| crystal | space group | theory | result |
|---|---|---|---|
| Dy3Cu4Sn4 | Immm | r2SCAN meta-GGA | Dy 5d electron count per atom (filled states) 2.3; centre of gravity of the occupied Dy 5d states with respect to the Fermi energy -2.41 eV; Cu 3d electron count per atom (filled states) 9.7; centre of gravity of the occupied Cu 3d states with respect to the Fermi energy -3.18 eV; Sn 5s electron count per atom (filled states) 1.4; centre of gravity of the occupied Sn 5s states with respect to the Fermi energy -7.92 eV |
| Y6Ge2BiSe3 | C2/m | r²SCAN+rVV10 | hyperbolic window width 0.00 eV; mean imaginary part of the interband dielectric function from 800 to 2500 nm 4.5 |